Calculated properties

At the PBEsol level, TaZn$_{8}$ (I4/mmm, tetragonal) shows a volume per atom of 15 A^3/atom.